PBEsol on HSE06 geometries gives an interstitial Ni atom (Ni_i) in corundum (aluminum(III) oxide) (charge +3, spin 1/2, about Ci symmetry, nucleus: Al with 6 O at 1.80 to 1.98 Å and 1 Ni at 2.28 Å, 2.28 Å from the atom with the most spin, mean of 2 alike) (remark: the isotropic part lacks core polarization) a ²⁷Al isotropic hyperfine coupling constant of -4.37 MHz and a b(²⁷Al) = (A_∥ − A_iso)/2 of 0.97 MHz. HSE06 predicts that the Zr-Y pair (Zr_Al–Y_Al) in aluminium nitride (charge -1, spin 1, about Cs symmetry, nucleus: Al with 4 N at 1.86 to 1.89 Å, 2.91 Å from the atom with the most spin, mean of 2 alike) (remark: sensitive to the k-mesh; the isotropic part lacks core polarization) has a ²⁷Al isotropic hyperfine coupling constant of 2.22 MHz and a b(²⁷Al) = (A_∥ − A_iso)/2 of 0.94 MHz.